Calculated properties

compound & system & theory & remark & result \\
\hline
the reaction Ru(acac)3* → Ru(acac)2* + acac* on Ru(0001) precovered with 13.2 Al per nm² & 1.59 nm² cell, acac: acetylacetonate & rev-vdW-DF2 & this method missed its lab check on clean surfaces' barriers; the surface itself rearranges; the search may have missed a lower arrangement of the layer; DFT didn't follow the whole path & intrinsic activation energy of the surface step, from the adsorbed reactant 0.36 eV; transition-state energy referenced to the vapor-phase reactant -2.23 eV \\
surface reaction H$_2$O$_2$(ads) → 2 OH(ads) on Rh(111) with 1.9 preadsorbed Cp ligands per nm² & 1.57 nm² surface supercell & RPBE//rev-vdW-DF2 & - & intrinsic activation energy of the surface step, from the adsorbed reactant 0.04 eV; reverse activation barrier from the separately adsorbed products 2.48 eV \\
surface reaction Al(CH$_3$)$_2$Cl_ads → Al(CH$_3$)Cl_ads + CH$_3$_ads on NiAl(100), Al termination & - & RPBE//rev-vdW-DF2 & it probably has a faster way to split & intrinsic activation energy of the surface step, from the adsorbed reactant 0.00 eV; transition-state energy referenced to the vapor-phase reactant -1.08 eV \\
the reaction CH3CH* → CH3* + CH* on Co/Si-terminated CoSi2(110) & - & optB88-vdW//rev-vdW-DF2 & the same calculation in rev-vdW-DF2 missed its lab check & intrinsic activation energy of the surface step, from the adsorbed reactant 1.98 eV \\
Ir(CH$_2$CHCH$_2$)(CO)$_3$* → Ir(CH$_2$CHCH$_2$)(CO)$_2$* + CO* on NH/Ir(211) (NH precoverage = 7.7 nm⁻²) & 1.82 nm² surface supercell & r²SCAN+rVV10//rev-vdW-DF2 & the same calculation in rev-vdW-DF2 missed its lab check on clean surfaces' barriers; an adsorbed state may be short-lived; it may split as it lands & intrinsic activation energy of the surface step, from the adsorbed reactant 0.01 eV \\
the reaction CH3CH(CH3)OH* → CH3CH(CH2)OH* + H* on Mo(110) precovered with 5.3 Br per nm² & 1.12 nm² cell & rev-vdW-DF2 & this method missed its lab check on clean surfaces' barriers; the layer rearranges into a higher form than its reference, and a lower one may exist & intrinsic activation energy of the surface step, from the adsorbed reactant 0.90 eV \\
reaction Ru(EtCp)2* → Ru(EtCp)* + (EtCp)* on Al-terminated RuAl(100) precovered with 1.9 CH3CH(CH2)CH3 per nm² & 1.61 nm² surface supercell & r²SCAN+rVV10//rev-vdW-DF2 & the same calculation in rev-vdW-DF2 missed its lab check on clean surfaces' barriers; the path may rise further; only an estimate, as no saddle converged & intrinsic activation energy of the surface step, from the adsorbed reactant 2.84 eV; transition-state energy referenced to the vapor-phase reactant 1.67 eV \\